DFT results

Y-doped antipolar orthorhombic Pbca HfO2 with 12.5% Y on the cation sites and 3.12% charge-compensating O vacancies on the O sites, clamped to the polar phase's (001) plane at -2% biaxial strain, in its own lowest orientation, one quasi-random Hf28Y4O62 cell | PBEsol (remark: not checked against measurements) | total energy relative to the ferroelectric orthorhombic (Pca2_1) film -32.8 meV per formula unit
tetragonal (P42/nmc) ZrO2 with Sr on 6.25% of the cation sites and compensating vacancies on 3.12% of the O sites, clamped to the polar phase's (001) plane at -2% biaxial strain, in its own lowest orientation, one quasi-random Zr30Sr2O62 cell | HSE06 on r2SCAN+rVV10 geometries (remark: the same calculation in r2SCAN+rVV10 missed its lab check) | total energy relative to the ferroelectric orthorhombic (Pca2_1) film -11.7 meV per formula unit
charge-compensated La-doped tetragonal ZrO2 (P42/nmc) with La on 6.25% of cation sites and vacancies on 1.56% of O sites, clamped to the polar phase's (111) plane at +2% biaxial strain, in its own lowest orientation, one quasi-random Zr30La2O63 cell | HSE06 on r2SCAN+rVV10 geometries (remark: the same calculation in r2SCAN+rVV10 missed its lab check; the tetragonal cell is distorted, and is tetragonal only on average) | total energy relative to the ferroelectric orthorhombic (Pca2_1) film -5.5 meV per formula unit
polar orthorhombic (Pca21) HfO2 with Ce on 12.5% of the cation sites, clamped to the polar phase's (001) plane at 0% biaxial strain, in its own lowest orientation, one quasi-random Hf28Ce4O64 cell | HSE06 on r2SCAN+rVV10 geometries (remark: not checked against measurements) | total energy relative to the ferroelectric orthorhombic (Pca2_1) film 0.0 meV per formula unit
tetragonal (P42/nmc) Hf0.5Zr0.5O2 doped with 6.25 at.% Sn (cation basis), clamped to the polar phase's (001) plane at 0% biaxial strain, in its own lowest orientation, one quasi-random Hf15Zr15Sn2O64 cell | r2SCAN+rVV10 (remark: this method missed its lab check) | total energy relative to the ferroelectric orthorhombic (Pca2_1) film 53.2 meV per formula unit
Hf0.5Zr0.5O2:Ti (12.5 cat%) in the monoclinic P21/c phase, clamped to the polar phase's (001) plane at -2% biaxial strain, in its own lowest orientation, one quasi-random Hf14Zr14Ti4O64 cell | r2SCAN+rVV10 (remark: not checked against measurements) | total energy relative to the ferroelectric orthorhombic (Pca2_1) film -38.6 meV per formula unit
polar o-HfO2 with 6.25% of the cations replaced by Y and 1.56% of the O sites left vacant as compensation, clamped to the polar phase's (001) plane at -2% biaxial strain, in its own lowest orientation, one quasi-random Hf30Y2O63 cell | HSE06 on r2SCAN+rVV10 geometries (remark: not checked against measurements) | total energy relative to the ferroelectric orthorhombic (Pca2_1) film -33.8 meV per formula unit
polar o-Hf0.5Zr0.5O2 with 12.5% of the cations replaced by Ga and 3.12% of the O sites left vacant as compensation, clamped to the polar phase's (001) plane at -2% biaxial strain, in its own lowest orientation, one quasi-random Hf14Zr14Ga4O62 cell | r2SCAN+rVV10 (remark: not checked against measurements) | total energy relative to the ferroelectric orthorhombic (Pca2_1) film -20.7 meV per formula unit
polar o-Hf0.5Zr0.5O2 with 3.12% of the cations replaced by Sr and 1.56% of the O sites left vacant as compensation, clamped to the polar phase's (111) plane at -3% biaxial strain, in its own lowest orientation, one quasi-random Zr16Hf15SrO63 cell | PBEsol (remark: not checked against measurements) | total energy relative to the ferroelectric orthorhombic (Pca2_1) film -0.2 meV per formula unit
orthorhombic antipolar ZrO2 (space group No. 61, Pbca) containing yttrium on 6.25% and niobium on 6.25% of its cation sites, clamped to the polar phase's (001) plane at +2% biaxial strain, in its own lowest orientation, one quasi-random Zr28Y2Nb2O64 cell | HSE06 on r2SCAN+rVV10 geometries (remark: not checked against measurements) | total energy relative to the ferroelectric orthorhombic (Pca2_1) film -3.5 meV per formula unit
HfO2:Sc (6.25 cat%) in the monoclinic P21/c phase with compensating V_O on 1.56% of sites, clamped to the polar phase's (111) plane at +2% biaxial strain, in its own lowest orientation, one quasi-random Hf30Sc2O63 cell | PBEsol (remark: not checked against measurements) | total energy relative to the ferroelectric orthorhombic (Pca2_1) film -18.5 meV per formula unit
tetragonal (P42/nmc) ZrO2 doped with 6.25 at.% Sn (cation basis), clamped to the polar phase's (001) plane at 0% biaxial strain, in its own lowest orientation, one quasi-random Zr30Sn2O64 cell | r2SCAN+rVV10 (remark: this method missed its lab check) | total energy relative to the ferroelectric orthorhombic (Pca2_1) film 28.5 meV per formula unit
polar o-ZrO2 with 12.5% of the cations replaced by Al and 3.12% of the O sites left vacant as compensation, clamped to the polar phase's (111) plane at +2% biaxial strain, in its own lowest orientation, one quasi-random Zr28Al4O62 cell | PBEsol (remark: not checked against measurements; the polar phase is strongly distorted; the best-oriented polar phase is strongly distorted) | total energy relative to the ferroelectric orthorhombic (Pca2_1) film -0.5 meV per formula unit
monoclinic P21/c ZrO2 with uncompensated V_O on 1.56% of the O sites, clamped to the polar phase's (111) plane at 0% biaxial strain, in its own lowest orientation, Zr32O63 cell | LDA (remark: not checked against measurements; the monoclinic phase is strongly distorted) | total energy relative to the ferroelectric orthorhombic (Pca2_1) film 61.5 meV per formula unit
charge-compensated Ca-doped tetragonal HfO2 (P42/nmc) with Ca on 6.25% of cation sites and vacancies on 3.12% of O sites, clamped to the polar phase's (111) plane at 0% biaxial strain, in its own lowest orientation, one quasi-random Hf30Ca2O62 cell | r2SCAN+rVV10 (remark: this method missed its lab check; the tetragonal cell is distorted, and is tetragonal only on average) | total energy relative to the ferroelectric orthorhombic (Pca2_1) film -11.5 meV per formula unit
polar o-ZrO2 with 6.25% of the cations replaced by Er and 1.56% of the O sites left vacant as compensation, clamped to the polar phase's (111) plane at +2% biaxial strain, in its own lowest orientation, one quasi-random Zr30Er2O63 cell | r2SCAN (remark: not checked against measurements) | total energy relative to the ferroelectric orthorhombic (Pca2_1) film 0.0 meV per formula unit
antipolar orthorhombic (Pbca) HfO2 with Ce on 6.25% of the cation sites, clamped to the polar phase's (001) plane at +3% biaxial strain, in its own lowest orientation, one quasi-random Hf30Ce2O64 cell | r2SCAN (remark: not checked against measurements) | total energy relative to the ferroelectric orthorhombic (Pca2_1) film -12.9 meV per formula unit